Computed values

Task: estimate the RPBE result for boron on the silicon site in NbSi2 [#180] (remark: not checked against measurements).
Answer: ΔEf relative to the most stable B site (Si-rich limit set by E_f = 0 for a native defect) 1.89 eV